Formula & Symmetry & Case & Method & Calculated smallest direct gap [eV] \\
\hline
BaScCuTe$_3$(010) slab & P2$_1$/m, no. 11 & 8.5 Å thick & DFT-r2SCAN & 1.560 \\
K$_2$SCl$_6$(110) slab & C2/m, no. 12 & 11.1 Å thick & DFT-HSE06 & 3.183 \\
Cu$_2$InGaSe$_2$Te$_2$(100) slab & C2, no. 5 & 14.7 Å thick & DFT-HSE06 & 1.685 \\
CsO$_3$Br(11$\bar{2}$0) slab & R3m, no. 160 & 9.7 Å thick & HISS+SOC & 6.836 \\